Simulation summary

Compound, Space group, System, Functional, Result
L12 Ni3Fe, Pm-3m, "(111) surface, 6.1 Å film", PBE, mean distance to the nearest neighbour 2.473 Å; distance between the film's outermost nuclei 4.038 Å; shortest distance between two atoms 2.467 Å
monoclinic KO3Cl, -, "(010) slab, t_film = 5.6 Å", r²SCAN, mean distance to the nearest neighbour 1.717 Å; distance between the film's outermost nuclei 5.046 Å; shortest distance between two atoms 1.472 Å
gamma-GaSe, -, "two-dimensional (2D) nanosheet, thickness 1 layer", r²SCAN+D3(BJ), mean distance to the nearest neighbour 2.446 Å; height between the outermost atoms 4.760 Å; lattice constant a 3.751 Å
LiAg3Br4, "C2/m, monoclinic", "(010) slab, t_film = 10.2 Å", PBE, mean distance to the nearest neighbour 2.655 Å; distance between the film's outermost nuclei 8.891 Å; shortest distance between two atoms 2.419 Å
CuSe, "P4/nmm, tetragonal", "two-dimensional (2D) nanosheet, 2-layer stack", PBE+D3(BJ), mean distance to the nearest neighbour 2.427 Å; height between the outermost atoms 8.511 Å; mean spacing of the layers 5.338 Å
FeCu3, "P4/mmm, tetragonal", "(110) slab, t_film = 7.2 Å", PBE, mean distance to the nearest neighbour 2.498 Å; distance between the film's outermost nuclei 5.398 Å; shortest distance between two atoms 2.428 Å
ZnSiSb2, P3m1, "(11-20) surface, 4.3 Å film", PBE, mean distance to the nearest neighbour 2.539 Å; distance between the film's outermost nuclei 3.147 Å; shortest distance between two atoms 2.513 Å
MnP, -, "(100) film, about 8 Å thick, with B for the outermost P", LDA, mean distance to the nearest neighbour 2.114 Å; height between the outermost atoms 5.938 Å; distance from a replaced site to the nearest atom of the rest of the film 2.008 Å
rock-salt PbTe, "Fm-3m, cubic", "(001) slab, t_film = 9.6 Å", PBEsol, mean distance to the nearest neighbour 3.133 Å; distance between the film's outermost nuclei 6.375 Å; shortest distance between two atoms 3.080 Å
Ir2B3, "C2/m, monoclinic", "(100) slab, t_film = 5.2 Å", PBE, mean distance to the nearest neighbour 1.964 Å; distance between the film's outermost nuclei 3.829 Å; shortest distance between two atoms 1.789 Å
HfSiC2, R3m, "(11-20) surface, 4.9 Å film", r²SCAN, mean distance to the nearest neighbour 1.921 Å; distance between the film's outermost nuclei 3.543 Å; shortest distance between two atoms 1.804 Å
TiMoN2, "P63/mmc, hexagonal", "(11-20) slab, t_film = 4.3 Å", PBE, mean distance to the nearest neighbour 2.012 Å; distance between the film's outermost nuclei 2.781 Å; shortest distance between two atoms 1.930 Å
GeSb2SeTe3, "R3m, rhombohedral", "two-dimensional (2D) nanosheet, thickness 1 layer", rev-vdW-DF2, mean distance to the nearest neighbour 2.925 Å; height between the outermost atoms 10.88 Å; lattice constant a 4.179 Å
BN, "P-6m2, hexagonal", "two-dimensional (2D) nanosheet, 3-layer stack", r²SCAN+rVV10, mean distance to the nearest neighbour 1.443 Å; height between the outermost atoms 6.556 Å; mean spacing of the layers 3.277 Å
alpha-SnO, "P4/nmm, tetragonal", "two-dimensional (2D) nanosheet, 3-layer stack", PBE+D3(BJ), mean distance to the nearest neighbour 2.245 Å; height between the outermost atoms 11.95 Å; mean spacing of the layers 4.798 Å
CoB, "Pnma, orthorhombic", "(001) slab, t_film = 3.9 Å", PBE, mean distance to the nearest neighbour 1.865 Å; distance between the film's outermost nuclei 2.660 Å; shortest distance between two atoms 1.737 Å
PdPtTe2, "R3m, rhombohedral", "(11-20) slab, t_film = 6.0 Å", PBE, mean distance to the nearest neighbour 2.617 Å; distance between the film's outermost nuclei 4.295 Å; shortest distance between two atoms 2.608 Å
CsRbTiF6, "P3m1, trigonal", "(11-20) slab, t_film = 6.0 Å", PBEsol, mean distance to the nearest neighbour 2.072 Å; distance between the film's outermost nuclei 5.133 Å; shortest distance between two atoms 1.817 Å
MgSiO3, "C2/m, monoclinic", "(100) slab, t_film = 20.7 Å", PBEsol, mean distance to the nearest neighbour 1.776 Å; distance between the film's outermost nuclei 19.59 Å; shortest distance between two atoms 1.624 Å
SrFCl, "P63/mmc, hexagonal", "(11-20) slab, t_film = 4.1 Å", PBEsol, mean distance to the nearest neighbour 2.505 Å; distance between the film's outermost nuclei 2.533 Å; shortest distance between two atoms 2.272 Å
ZrAsBr, "P3m1, trigonal", "two-dimensional (2D) nanosheet, 3-layer stack", PBE+D3(BJ), mean distance to the nearest neighbour 2.686 Å; height between the outermost atoms 15.75 Å; mean spacing of the layers 6.233 Å
ZrGeSb, P4/nmm, "(100) surface, 3.8 Å film", PBEsol, mean distance to the nearest neighbour 2.733 Å; distance between the film's outermost nuclei 2.072 Å; shortest distance between two atoms 2.616 Å
CaN2, "I4/mmm, tetragonal", "(100) slab, t_film = 9.0 Å", PBE, mean distance to the nearest neighbour 1.625 Å; distance between the film's outermost nuclei 7.411 Å; shortest distance between two atoms 1.203 Å
ordered Mg0.6Zn0.4O, "C2/m, monoclinic", "(100) slab, t_film = 13.1 Å", PBE, mean distance to the nearest neighbour 2.032 Å; distance between the film's outermost nuclei 11.96 Å; shortest distance between two atoms 1.908 Å
ordered In0.5Ga0.5Sb, "P3m1, trigonal", "(11-20) slab, t_film = 9.1 Å", PBE, mean distance to the nearest neighbour 2.724 Å; distance between the film's outermost nuclei 7.624 Å; shortest distance between two atoms 2.656 Å
CdCl2, "R-3m, rhombohedral", "two-dimensional (2D) nanosheet, 3-layer stack", r²SCAN+D3(BJ), mean distance to the nearest neighbour 2.643 Å; height between the outermost atoms 14.65 Å; mean spacing of the layers 5.876 Å
BiSbSe2Te, -, two-dimensional (2D) nanosheet, PBE, mean distance to the nearest neighbour 2.894 Å; height between the outermost atoms 7.247 Å; lattice constant a 7.285 Å; lattice constant b 12.63 Å; mean distance from Bi to its 6 nearest neighbours 3.073 Å; mean distance from Sb to its 6 nearest neighbours 3.004 Å
TiO2, Pnma, "(010) surface, 3.8 Å film", PBE, mean distance to the nearest neighbour 1.820 Å; distance between the film's outermost nuclei 2.352 Å; shortest distance between two atoms 1.815 Å
tetragonal WSi2, -, "(101) slab, t_film = 8.9 Å", PBEsol, mean distance to the nearest neighbour 2.551 Å; distance between the film's outermost nuclei 7.708 Å; shortest distance between two atoms 2.532 Å
WZ InP, -, "(11-20) slab, t_film = 4.2 Å", PBE, mean distance to the nearest neighbour 2.506 Å; distance between the film's outermost nuclei 2.532 Å; shortest distance between two atoms 2.506 Å
WC-type MoN, "P-6m2, hexagonal", "(11-20) slab, t_film = 5.7 Å", PBE, mean distance to the nearest neighbour 2.091 Å; distance between the film's outermost nuclei 4.159 Å; shortest distance between two atoms 2.060 Å
HfVS4, "P2/m, monoclinic", "two-dimensional (2D) nanosheet, 2-layer stack", PBE+D3(BJ), mean distance to the nearest neighbour 2.414 Å; height between the outermost atoms 8.614 Å; mean spacing of the layers 5.622 Å